Simulation summary

DFT-r2SCAN gives indium nitride (+1% biaxial strain in the (0001) plane) an energy relative to the unstrained cell of 2.275 meV/atom and a mean in-plane stress, positive in tension of 2.532 GPa. PET-MAD-S 1.6+D3(BJ) (machine-learned potential) predicts that cubic Ga3AlSb4 (No. 215) (+2.4% uniaxial strain along [111], other dimensions held) has an energy relative to the unstrained cell of 5.194 meV/atom and a uniaxial stress, positive in tension of 2.352 GPa. PET-OMAD-S (machine-learned potential) predicts that trigonal WTaN2 (No. 156) (+1.6% biaxial strain in the (0001) plane) has an energy relative to the unstrained cell of 6.842 meV/atom and a mean in-plane stress, positive in tension of 5.490 GPa. rigid-ion Morse (force field) predicts that trigonal magnesium orthosilicate (No. 164) (+1% uniaxial strain along [0001]) has an energy relative to the unstrained cell of 0.955 meV/atom and a uniaxial stress, positive in tension of 2.854 GPa. SevenNet-l3i5 (machine-learned potential) gives trigonal BiSnCuAu (No. 156) (-1% biaxial strain in the (11-20) plane) an energy relative to the unstrained cell of 0.977 meV/atom and a mean in-plane stress, positive in tension of -0.687 GPa. PET-OMat-S (machine-learned potential) predicts that orthorhombic PtRu11 (No. 25) (-0.75% uniaxial strain along [100]) has an energy relative to the unstrained cell of 1.105 meV/atom and a uniaxial stress, positive in tension of -3.428 GPa. SevenNet-l3i5 (machine-learned potential) predicts that Nb4C2PS (P-6m2) (-1.2% biaxial strain in the (0001) plane) has an energy relative to the unstrained cell of 2.594 meV/atom and a mean in-plane stress, positive in tension of -2.524 GPa. DFT-PBEsol predicts that CsAgO (I4/mmm) (+1.5% uniaxial strain along [100], other dimensions held) has an energy relative to the unstrained cell of 0.577 meV/atom and a uniaxial stress, positive in tension of 0.609 GPa.